Simulation summary

1. tetragonal intermetallic Ca2YZn3(110) slab (P4/mmm, tetragonal), d_slab = 7.6 Å: DFT-r2SCAN mean distance to the nearest neighbour 3.039 Å, distance between the film's outermost nuclei 5.312 Å, shortest distance between two atoms 2.943 Å
2. cubic sodium molybdenum fluoride (NaMoF6) (Fm-3m, cubic), (001)-oriented surface, d_slab = 8.3 Å: DFT-r2SCAN mean distance to the nearest neighbour 1.928 Å, distance between the film's outermost nuclei 8.095 Å, shortest distance between two atoms 1.826 Å
3. ScPdP (Pnma), (001) surface, 3.7 Å film: DFT-r2SCAN mean distance to the nearest neighbour 2.472 Å, distance between the film's outermost nuclei 2.687 Å, shortest distance between two atoms 2.461 Å
4. KNa2VO4 (I-42m), (100) surface, 8.6 Å film: DFT-HSE06 mean distance to the nearest neighbour 1.963 Å, distance between the film's outermost nuclei 7.594 Å, shortest distance between two atoms 1.681 Å